BEEF-vdW predicts that the neutral V_Sb defect in Cu₃SbSe₄ [Pmn2₁] (supercell size: 32 atoms) has a DOS within ~0.4 eV of EF of 0.613 states/eV per atom.